[B3LYP-D4/C-PCM] intermediate 3 for the HF2⁻-mediated scission of the Si–N bond in SiF3–NHSiH3 (model cluster for SiNₓ) in water, 2 further explicit waters, etchant at 1 mol/L, associative path; at this point: adduct: d(Si–N) for the bond to the leaving group = 1.974 Å, Si–O distance to the incoming group = 1.791 Å, angle between the newly formed bond and the leaving-group bond = 89 degrees
[B3LYP-D4/C-PCM] the third transition state in the aqueous cleavage of the Si-N bond of Si(NH2)(OH)2-N(SiH3)2 (a cluster model of silicon nitride) by HF, 3 further explicit waters, etchant at 1 mol/L, associative path; at this point: H transfer: d(Si–N) for the bond to the leaving group = 2.016 Å, magnitude of the imaginary frequency ν‡ = 543 cm⁻¹
[B3LYP-D4/C-PCM] the first intermediate in the aqueous cleavage of the Si-N bond of Si(NHSiH3)(OH)2-NHSiH3 (a cluster model of silicon nitride) by acid hydrolysis with H3O⁺, 3 further explicit waters, etchant at 1 mol/L, associative path; at this point: adduct: d(Si–N) for the bond to the leaving group = 1.960 Å
[B3LYP-D4/C-PCM] first transition state in the aqueous cleavage of the Si-N bond of SiH(OH)2-NHSiH3 (a cluster model of silicon nitride) by F⁻ with NH4⁺, 3 further explicit waters, etchant at 1 mol/L, its parts already together, associative path; at this point: Si-F forms: d(Si–N) for the bond to the leaving group = 1.739 Å, magnitude of the imaginary frequency ν‡ = 79 cm⁻¹, internuclear distance of the nascent Si–F bond = 2.268 Å, attack angle relative to the bond to the leaving group = 80 degrees
[B3LYP-D4/C-PCM] second intermediate for Si-N bond breaking in wet etching of silicon nitride by aqueous HF2⁻ (cluster model SiF3-NHSi(NH2)3), 3 further explicit waters, etchant at 1 mol/L, associative path; at this point: adduct: d(Si–N) for the bond to the leaving group = 1.854 Å
[B3LYP-D4/C-PCM] first intermediate formed when OH⁻ cleaves the Si-N bond of Si(NH2)2(OH)-NHSiH3 (a silicon nitride model cluster) in water, 6 further explicit waters, etchant at 1 mol/L, associative path; at this point: adduct: d(Si–N) for the bond to the leaving group = 1.779 Å
[B3LYP-D4/C-PCM] first transition state, in aqueous solution, of Si-N scission in a silicon nitride cluster, Si(NH2)3-NH2, by the F⁻ anion, 4 further explicit waters, etchant at 1 mol/L, associative path; at this point: Si-F forms: d(Si–N) for the bond to the leaving group = 1.732 Å, magnitude of the imaginary frequency ν‡ = 142 cm⁻¹, internuclear distance of the nascent Si–F bond = 2.251 Å, attack angle relative to the bond to the leaving group = 81 degrees
[B3LYP-D4/C-PCM] transition state 1 of Si-N bond cleavage in Si(NHSiH3)2(NH2)-NHSiH3, modelling silicon nitride, by HF with H3PO4 in water, 3 further explicit waters, etchant at 1 mol/L, its parts already together, associative path; at this point: Si-F forms and H transfer: d(Si–N) for the bond to the leaving group = 1.729 Å, magnitude of the imaginary frequency ν‡ = 63 cm⁻¹, internuclear distance of the nascent Si–F bond = 2.649 Å, attack angle relative to the bond to the leaving group = 75 degrees
[B3LYP-D4/C-PCM] the fourth intermediate in the aqueous cleavage of the Si-N bond of Si(OSiH3)(NH2)2-NHSiH3 (a cluster model of silicon oxynitride) by HF with H3PO4, 3 further explicit waters, etchant at 1 mol/L, its parts already together, associative path; at this point: adduct: d(Si–N) for the bond to the leaving group = 1.956 Å, Si–F distance to the incoming group = 1.702 Å, angle between the newly formed bond and the leaving-group bond = 91 degrees
[B3LYP-D4/C-PCM] intermediate 2 for H3O⁺-promoted hydrolysis of the Si–N bond of SiF3–N(CH3)SiH3, a cluster model of SiCN, in water, 3 further explicit waters, etchant at 1 mol/L, associative path; at this point: adduct: d(Si–N) for the bond to the leaving group = 1.851 Å, Si–O distance to the incoming group = 1.698 Å, angle between the newly formed bond and the leaving-group bond = 115 degrees
[B3LYP-D4/C-PCM] first transition state in the aqueous cleavage of the Si-N bond of Si(CH3)2(NH2)-NHSiH3 (a cluster model of SiCN) by HF with H3PO4, 3 further explicit waters, etchant at 1 mol/L, its parts already together, associative path; at this point: Si-F forms and H transfer: d(Si–N) for the bond to the leaving group = 1.750 Å, magnitude of the imaginary frequency ν‡ = 207 cm⁻¹, internuclear distance of the nascent Si–F bond = 2.394 Å, attack angle relative to the bond to the leaving group = 78 degrees
[B3LYP-D4/C-PCM] the third intermediate in the aqueous cleavage of the Si-N bond of Si(NH2)2(OH)-NHSiH3 (a cluster model of silicon nitride) by water, 6 further explicit waters, in pure water, associative path; at this point: adduct: d(Si–N) for the bond to the leaving group = 1.739 Å